Computed values

## AgIn12Bi3 (space group P4/mmm)
DFT-r2SCAN results
volume: 27 Å³/atom

## strontium uranium oxide Sr2U2O7 (space group Imma)
r2SCAN+U results
volume: 16 Å³/atom

## intermetallic La2PdPt3In2 (space group P3m1)
DFT-r2SCAN results
volume: 22 Å³/atom

## ordered Sc4.5In1.5N (space group P-3m1)
DFT-r2SCAN results
volume: 19 Å³/atom

## francium americium bromide FrAmBr6 (space group R-3m)
r2SCAN+rVV10 results
volume: 37 Å³/atom

## CaZn6Ge2 (space group P4/mmm)
DFT-r2SCAN results
volume: 17 Å³/atom

## TlGe2VBr8 (space group P-3)
r2SCAN+U+rVV10 results
volume: 29 Å³/atom

## rubidium gadolinium vanadium oxide Rb3GdV2O8 (space group P-3m1)
DFT-r2SCAN results
volume: 18 Å³/atom

## ZrMnNiSi2 (space group I-4m2)
DFT-r2SCAN results
volume: 14 Å³/atom

## intermetallic La2Ag3Ga (space group Imm2)
DFT-r2SCAN results
volume: 25 Å³/atom

## MgTeO4 (space group Cmmm)
DFT-r2SCAN results
volume: 11 Å³/atom

## strontium copper aluminum silicide SrCuAl2Si (space group I4mm)
DFT-r2SCAN results
volume: 19 Å³/atom

## rubidium uranium neptunium sulfide Rb4UNp3S8 (space group R-3m)
r2SCAN+rVV10 results
volume: 29 Å³/atom

## intermetallic Hf3TaNi12 (space group P4/mmm)
DFT-r2SCAN results
volume: 12 Å³/atom

## intermetallic ScMgPdSn (space group F-43m)
DFT-r2SCAN results
volume: 19 Å³/atom

## K2MnAuBr6 (space group I4/m)
r2SCAN+U+rVV10 results
volume: 30 Å³/atom